diffusion of the O vacancy along the Σ5 (310)[001] symmetric tilt grain boundary in rock-salt MgO, q = 0 by GGA-PBEsol (remark: the same calculation in r2SCAN missed its lab check; not relaxed in its magnetic state) -> segregation energy from the same defect in bulk MgO (negative if bound) -0.61 eV